crystal	system	method	remark	theoretical doping-induced change in the separation of the host-like conduction and valence band edges [eV]
Ge-doped β-Ga₂O₃ (C2/m, 2.5% of Ga sites substituted, 9.5×10²⁰ cm⁻³)	periodic array of neutral dopants, site beside 4 O, at the undoped r2SCAN lattice, site symmetry m, no spin-orbit coupling	HSE06 on r²SCAN geometries	this method missed its lab check; another form is close in energy, and other methods may prefer it	-0.168
Ge (Fd-3m) substitutionally doped with 1.4×10²¹ cm⁻³ As (3.12 at.%)	periodic array of neutral dopants, at the undoped r2SCAN lattice, no spin-orbit coupling, conduction band edge taken at L	HSE06 on r²SCAN geometries	this method missed its lab check; the band edge that is followed isn't the host's outermost in this method	-0.043